Pa1 Ru2 Y2 in Immm, orthorhombic | r2SCAN with the coupling to phonons | electronic heat capacity coefficient γ$_{el}$ (r2SCAN functional): 23.12 mJ/(mol K²)
Ir4 Si5 in P2$_{1}$/m, monoclinic | r2SCAN with the coupling to phonons | electronic heat capacity coefficient γ$_{el}$ (r2SCAN functional): 3.82 mJ/(mol K²)
Ba6 Ir1 Pt1 in R3, rhombohedral | r2SCAN with the coupling to phonons | electronic heat capacity coefficient γ$_{el}$ (r2SCAN functional): 17.06 mJ/(mol K²)
Ir1 Pt2 Ra6 in C2/m, monoclinic | r2SCAN with the coupling to phonons | electronic heat capacity coefficient γ$_{el}$ (r2SCAN functional): 11.49 mJ/(mol K²)
Al6 Ca1 Y1 in P4/mmm, tetragonal | r2SCAN with the coupling to phonons | electronic heat capacity coefficient γ$_{el}$ (r2SCAN functional): 8.37 mJ/(mol K²)
SrPt2Al in R-3m | r2SCAN with the coupling to phonons | electronic heat capacity coefficient γ$_{el}$ (r2SCAN functional): 4.73 mJ/(mol K²)
Hf3Ti2TaN6 in P-6m2 | r2SCAN with the coupling to phonons | electronic heat capacity coefficient γ$_{el}$ (r2SCAN functional): 23.45 mJ/(mol K²)
C1 N2 Nb1 Ti2 in R$\bar{3}$m, rhombohedral | r2SCAN with the coupling to phonons | electronic heat capacity coefficient γ$_{el}$ (r2SCAN functional): 5.58 mJ/(mol K²)
ZrNb2N in P4/nmm | r2SCAN with the coupling to phonons | electronic heat capacity coefficient γ$_{el}$ (r2SCAN functional): 15.54 mJ/(mol K²)
HfZrN2 in R-3m | r2SCAN with the coupling to phonons | electronic heat capacity coefficient γ$_{el}$ (r2SCAN functional): 5.47 mJ/(mol K²)
Bi2 S6 Ta3 in P6$_{3}$/mcm, hexagonal | r2SCAN with the coupling to phonons | electronic heat capacity coefficient γ$_{el}$ (r2SCAN functional): 11.58 mJ/(mol K²)
In1 Nb4 Zr2 in Cmmm, orthorhombic | r2SCAN with the coupling to phonons | electronic heat capacity coefficient γ$_{el}$ (r2SCAN functional): 61.84 mJ/(mol K²)
Be2 C5 Nb4 in P$\bar{3}$m1, trigonal | r2SCAN with the coupling to phonons | electronic heat capacity coefficient γ$_{el}$ (r2SCAN functional): 9.19 mJ/(mol K²)
Be2Al in P63/mmc | r2SCAN with the coupling to phonons | electronic heat capacity coefficient γ$_{el}$ (r2SCAN functional): 3.30 mJ/(mol K²)
As3 La4 in I4/mmm, tetragonal | r2SCAN with the coupling to phonons | electronic heat capacity coefficient γ$_{el}$ (r2SCAN functional): 9.17 mJ/(mol K²)
Hg2 Yb1 in P6/mmm, hexagonal | r2SCAN with the coupling to phonons | electronic heat capacity coefficient γ$_{el}$ (r2SCAN functional): 6.35 mJ/(mol K²)
Sm3Os in Pnma | r2SCAN with the coupling to phonons | electronic heat capacity coefficient γ$_{el}$ (r2SCAN functional): 8.62 mJ/(mol K²)
In1 Sb1 Te1 in P$\bar{3}$m1, trigonal | r2SCAN with the coupling to phonons | electronic heat capacity coefficient γ$_{el}$ (r2SCAN functional): 5.75 mJ/(mol K²)
H2 N6 Ti1 Zr6 in R3m, rhombohedral | r2SCAN with the coupling to phonons | electronic heat capacity coefficient γ$_{el}$ (r2SCAN functional): 17.26 mJ/(mol K²)
As1 Pd1 Zn1 in F$\bar{4}$3m, cubic | r2SCAN with the coupling to phonons | electronic heat capacity coefficient γ$_{el}$ (r2SCAN functional): 6.56 mJ/(mol K²)
N2 Ti1 Zr1 in R$\bar{3}$m, rhombohedral | r2SCAN with the coupling to phonons | electronic heat capacity coefficient γ$_{el}$ (r2SCAN functional): 6.59 mJ/(mol K²)
Be2 Ni3 Si4 in Imm2, orthorhombic | r2SCAN with the coupling to phonons | electronic heat capacity coefficient γ$_{el}$ (r2SCAN functional): 11.74 mJ/(mol K²)
rock-salt zirconium monoarsenide | r2SCAN with the coupling to phonons | electronic heat capacity coefficient γ$_{el}$ (r2SCAN functional): 4.57 mJ/(mol K²)
K1 N6 Zr5 in P$\bar{3}$m1, trigonal | r2SCAN with the coupling to phonons | electronic heat capacity coefficient γ$_{el}$ (r2SCAN functional): 11.42 mJ/(mol K²)